DFT results

formula	symmetry	method	result
Fe2TaS3	P21/m	r2SCAN+rVV10	site moments (Ta) -0.31 μB
Cu$_3$FeS$_4$	P$\bar{4}$3m	r2SCAN meta-GGA	site moments (Cu) -0.05 μB; site moments (Fe) 2.87 μB
NaMgNpCl6	P-31c	r2SCAN+rVV10	site moments (Np) 3.69 μB
TaFeCoPt	Pmmm	r2SCAN meta-GGA	site moments (Ta) -0.45 μB; site moments (Fe) 2.31 μB; site moments (Co) 0.55 μB
LaMgNiFeO$_6$	Pc	r2SCAN+U	site moments (Ni) 1.46 μB; site moments (Fe) 3.13 μB
(NH4)2RuCl6	Fm-3m	r2SCAN+rVV10	site moments (Ru) 1.35 μB; site moments (Cl) 0.05 μB
MoPt$_9$Zn$_2$	P4/mmm	r2SCAN meta-GGA	site moments (Mo) 0.39 μB
Sc5CrRu6	Immm	r2SCAN meta-GGA	site moments (Cr) 2.18 μB